{"formula": "cobalt metavanadate", "sg": "C2/c", "xc": "r²SCAN+U", "mean Bader charge (Co) [e]": 1.52, "mean Bader charge (V) [e]": 2.31, "mean Bader charge (O) [e]": -1.02}
{"formula": "Tl2InUI6", "sg": "R3", "xc": "r²SCAN+U", "mean Bader charge (Tl) [e]": 0.64, "mean Bader charge (In) [e]": 0.68, "mean Bader charge (U) [e]": 1.88, "mean Bader charge (I) [e]": -0.64}
{"formula": "DyMn12", "sg": "I-4m2", "xc": "r²SCAN", "mean Bader charge (Dy) [e]": 1.53, "mean Bader charge (Mn) [e]": -0.13}
{"formula": "SrPd2As2", "sg": "I4/mmm", "xc": "r²SCAN", "mean Bader charge (Sr) [e]": 1.45, "mean Bader charge (Pd) [e]": -0.37, "mean Bader charge (As) [e]": -0.35}
{"formula": "ScMgGe", "sg": "P-62m", "xc": "r²SCAN", "mean Bader charge (Sc) [e]": 1.40, "mean Bader charge (Mg) [e]": 1.50, "mean Bader charge (Ge) [e]": -2.90}
{"formula": "ordered TiNiPdIn0.5Al0.5", "sg": "P-4m2", "xc": "r²SCAN", "mean Bader charge (Ti) [e]": 1.45, "mean Bader charge (Ni) [e]": -0.88, "mean Bader charge (Pd) [e]": -1.47, "mean Bader charge (In) [e]": 0.16, "mean Bader charge (Al) [e]": 1.62}
{"formula": "Sr2AcPaSb4", "sg": "P2/m", "xc": "r²SCAN+rVV10", "mean Bader charge (Sr) [e]": 1.42, "mean Bader charge (Ac) [e]": 1.74, "mean Bader charge (Pa) [e]": 1.73, "mean Bader charge (Sb) [e]": -1.58}
{"formula": "TiAuSi2", "sg": "Cmcm", "xc": "r²SCAN", "mean Bader charge (Ti) [e]": 1.31, "mean Bader charge (Au) [e]": -1.05, "mean Bader charge (Si) [e]": -0.13}
{"formula": "Y3Sn7", "sg": "Cmmm", "xc": "r²SCAN", "mean Bader charge (Y) [e]": 1.56, "mean Bader charge (Sn) [e]": -0.67}
{"formula": "RbSb2(PO4)(SO4)2", "sg": "P-1", "xc": "r²SCAN", "mean Bader charge (Rb) [e]": 0.92, "mean Bader charge (Sb) [e]": 2.16, "mean Bader charge (P) [e]": 3.91, "mean Bader charge (S) [e]": 4.05, "mean Bader charge (O) [e]": -1.44}
{"formula": "Bi2ZnCoO6", "sg": "R3", "xc": "r²SCAN+U", "mean Bader charge (Bi) [e]": 2.04, "mean Bader charge (Zn) [e]": 1.38, "mean Bader charge (Co) [e]": 1.54, "mean Bader charge (O) [e]": -1.16}
{"formula": "C12H11NO6", "sg": "P-1", "xc": "r²SCAN+rVV10", "mean Bader charge (C) [e]": 0.37, "mean Bader charge (H) [e]": 0.09, "mean Bader charge (O) [e]": -0.96, "mean Bader charge (N) [e]": 0.36}
{"formula": "Ag2Au9Ge", "sg": "P4/mmm", "xc": "r²SCAN", "mean Bader charge (Ag) [e]": 0.30, "mean Bader charge (Au) [e]": -0.12, "mean Bader charge (Ge) [e]": 0.48}
{"formula": "GdHoO2Se", "sg": "P3m1", "xc": "r²SCAN", "mean Bader charge (Gd) [e]": 2.04, "mean Bader charge (Ho) [e]": 2.09, "mean Bader charge (O) [e]": -1.40, "mean Bader charge (Se) [e]": -1.33}
{"formula": "Sc3PdGa3Si2", "sg": "P-62m", "xc": "r²SCAN", "mean Bader charge (Sc) [e]": 1.50, "mean Bader charge (Pd) [e]": -1.26, "mean Bader charge (Ga) [e]": -0.13, "mean Bader charge (Si) [e]": -1.42}
{"formula": "Hf4Ni3Pd", "sg": "Pmm2", "xc": "r²SCAN", "mean Bader charge (Hf) [e]": 1.53, "mean Bader charge (Ni) [e]": -1.47, "mean Bader charge (Pd) [e]": -1.70}
{"formula": "Hf3VMn8", "sg": "P3m1", "xc": "r²SCAN", "mean Bader charge (Hf) [e]": 1.19, "mean Bader charge (V) [e]": 0.57, "mean Bader charge (Mn) [e]": -0.52}
{"formula": "CsAg2AlF6", "sg": "R-3", "xc": "r²SCAN", "mean Bader charge (Cs) [e]": 0.92, "mean Bader charge (Ag) [e]": 0.78, "mean Bader charge (Al) [e]": 2.64, "mean Bader charge (F) [e]": -0.85}
{"formula": "Mg2Au4Al3", "sg": "Cmce", "xc": "r²SCAN", "mean Bader charge (Mg) [e]": 1.62, "mean Bader charge (Au) [e]": -2.15, "mean Bader charge (Al) [e]": 1.79}
{"formula": "Y2MnGaC", "sg": "P4/mmm", "xc": "r²SCAN", "mean Bader charge (Y) [e]": 1.64, "mean Bader charge (Mn) [e]": 0.36, "mean Bader charge (Ga) [e]": -1.61, "mean Bader charge (C) [e]": -2.04}
{"formula": "Ni5Ir4Si4", "sg": "I4/m", "xc": "r²SCAN", "mean Bader charge (Ni) [e]": -0.09, "mean Bader charge (Ir) [e]": -1.13, "mean Bader charge (Si) [e]": 1.24}
{"formula": "Hf2Al3", "sg": "Fdd2", "xc": "r²SCAN", "mean Bader charge (Hf) [e]": 0.99, "mean Bader charge (Al) [e]": -0.66}
{"formula": "Y4(Te4O10)(SO4)4", "sg": "P-1", "xc": "r²SCAN", "mean Bader charge (Y) [e]": 2.38, "mean Bader charge (Te) [e]": 2.42, "mean Bader charge (S) [e]": 4.14, "mean Bader charge (O) [e]": -1.37}
{"formula": "Zr3Co6Ga2", "sg": "Im-3m", "xc": "r²SCAN", "mean Bader charge (Zr) [e]": 1.28, "mean Bader charge (Co) [e]": -0.51, "mean Bader charge (Ga) [e]": -0.40}